Calculated properties

compound & symmetry & functional & remark & energy of mixing from Ba5Se4Te and Ba5S4Te in the I4/m structure [meV/atom] \\
\hline
ordered BaSe$_{0.4}$S$_{0.4}$Te$_{0.2}$ & Cm & LAK & doubtful: it includes the strain energy of another functional's geometry & 4.062 \\